[mBEEF] Hf5S5Se3Te2 (space group Cm), neutral Te-on-Se antisite (site 3 of 3), 30-atom cell, from the pure elements (remark: doubtful: it includes the strain energy of another functional's geometry): formation energy = 0.9 eV